DFT results

Compound & System & Method & Remark & Binding energy (positive if bound) relative to interstitial H 6.2 Å into the orthorhombic Hf0.5Zr0.5O2 (Fermi level at the VBM of orthorhombic Hf0.5Zr0.5O2) [eV] \\
\hline
H-decorated V_O near the interface between the (100) face of orthorhombic Hf$_{0.5}$Zr$_{0.5}$O$_2$ and amorphous SiO$_2$ & 3.0 Å into the orthorhombic Hf0.5Zr0.5O2 from interface 1 & r²SCAN & one site in one model; a nearby site is lower; a lower state of another sort isn't counted; the passivant doesn't stay bonded at the defect; its depth differs with its charge; not checked against measurements & 0.36 \\